Computed values

At the DFT (LDA) level, a two-dimensional (2D) nanosheet of HfZrS4 (-2% in-plane biaxial strain) shows a conduction band minimum below the vacuum level of 5.6 eV.

According to DFT-PBE, a two-dimensional (2D) nanosheet of InSe (+4.8% in-plane biaxial strain) has a conduction band minimum below the vacuum level of 5.1 eV.

At the DFT-r2SCAN level, a sheet of Bi2Te3 (+1.5% biaxial strain in its plane) shows a conduction band minimum below the vacuum level of 4.6 eV.

According to PBE+D3(BJ), a two-dimensional (2D) nanosheet of BAs has a conduction band minimum below the vacuum level of 4.2 eV.

At the DFT-PBEsol level, a two-dimensional (2D) nanosheet of SnSe2 (lattice parameters set to PtSe2 values) shows a conduction band minimum below the vacuum level of 5.1 eV.

According to DFT-PBE, a two-dimensional (2D) nanosheet of ZrS2 (lattice parameters set to ZrSe2 values) has a conduction band minimum below the vacuum level of 5.9 eV.

At the DFT-HSE06 level, a sheet of SnSSe (remark: doubtful) shows a conduction band minimum below the vacuum level of 5.3 eV.

At the DFT-PBEsol level, a two-dimensional (2D) nanosheet of Sb shows a conduction band minimum below the vacuum level of 3.6 eV.

At the DFT-PBEsol level, a two-dimensional (2D) nanosheet of In3Al2GaSe6 (lattice parameters set to In3Al2GaS6 values) (remark: doubtful) shows a conduction band minimum below the vacuum level of 4.2 eV.

At the DFT-r2SCAN level, a sheet of WMoO6 (+1% biaxial strain in its plane) (remark: doubtful) shows a conduction band minimum below the vacuum level of 7.5 eV.

At the DFT-r2SCAN level, a two-dimensional (2D) nanosheet of GeSb2STe3 (uniaxial ΔL/L_0 = -3% along the in-plane direction orthogonal to a shortest lattice vector) (remark: doubtful) shows a conduction band minimum below the vacuum level of 4.5 eV.

According to DFT-r2SCAN, a two-dimensional (2D) nanosheet of Bi3AsSe6 (+4.8% uniaxial strain along the shortest lattice vector) (remark: doubtful) has a conduction band minimum below the vacuum level of 5.5 eV.

According to DFT-PBEsol, a two-dimensional (2D) nanosheet of GeSnS2Se2 (+1.2% uniaxial strain along the shortest lattice vector) has a conduction band minimum below the vacuum level of 5.6 eV.

According to BLYP, a two-dimensional (2D) nanosheet of WMoSe4 has a conduction band minimum below the vacuum level of 3.4 eV.

At the DFT (LDA) level, a sheet of Bi2Ga2As3Br3 (remark: doubtful) shows a conduction band minimum below the vacuum level of 4.9 eV.

According to PBE+SOC, a sheet of InS (+0.75% uniaxial strain in its plane, at right angles to a shortest lattice vector) has a conduction band minimum below the vacuum level of 4.1 eV.

According to RPBE, a two-dimensional (2D) nanosheet of Ga3P2N has a conduction band minimum below the vacuum level of 4.1 eV.

At the DFT-PBEsol level, a two-dimensional (2D) nanosheet of WMoS3Se (uniaxial ΔL/L_0 = +1.6% along the in-plane direction orthogonal to a shortest lattice vector) (remark: doubtful) shows a conduction band minimum below the vacuum level of 4.2 eV.

At the DFT-r2SCAN level, a two-dimensional (2D) nanosheet of CdGeI6 shows a conduction band minimum below the vacuum level of 5.8 eV.

At the DFT-PBE level, a sheet of SnGeSe2 (+3.2% uniaxial strain in its plane, at right angles to a shortest lattice vector, other dimensions held) (remark: doubtful) shows a conduction band minimum below the vacuum level of 3.3 eV.

At the DFT-PBE level, a two-dimensional (2D) nanosheet of ScGe2SbS5 (-2% in-plane biaxial strain) (remark: doubtful) shows a conduction band minimum below the vacuum level of 5.5 eV.

At the MS2 level, a two-dimensional (2D) nanosheet of GeSe (+0.8% in-plane biaxial strain) shows a conduction band minimum below the vacuum level of 3.4 eV.

According to DFT-HSE06, a two-dimensional (2D) nanosheet of SnZnSSe (remark: doubtful) has a conduction band minimum below the vacuum level of 4.5 eV.

At the HSEsol level, a two-dimensional (2D) nanosheet of Y2Sb4Te9 shows a conduction band minimum below the vacuum level of 4.1 eV.

According to PW91, a sheet of HfTiS2Se2 (+0.5% uniaxial strain along a shortest lattice vector) has a conduction band minimum below the vacuum level of 5.4 eV.

According to HSE06@PBE, a two-dimensional (2D) nanosheet of WSe2 has a conduction band minimum below the vacuum level of 3.1 eV.

According to DFT-r2SCAN, a two-dimensional (2D) nanosheet of VReS4 (+3% uniaxial strain along the shortest lattice vector) has a conduction band minimum below the vacuum level of 4.8 eV.

At the HSE06@PBE level, a two-dimensional (2D) nanosheet of MoS2 (+1.2% in-plane biaxial strain) shows a conduction band minimum below the vacuum level of 4.1 eV.

At the HSE03 level, a two-dimensional (2D) nanosheet of GeO shows a conduction band minimum below the vacuum level of 3.1 eV.

At the DFT (LDA) level, a two-dimensional (2D) nanosheet of GaTe (+1% in-plane biaxial strain) shows a conduction band minimum below the vacuum level of 4.1 eV.

According to DFT-PBE, a two-dimensional (2D) nanosheet of HgZnCl4 has a conduction band minimum below the vacuum level of 4.9 eV.

At the PBE0@PBE level, a sheet of HfZrS2Se2 (-0.75% biaxial strain in its plane) shows a conduction band minimum below the vacuum level of 4.5 eV.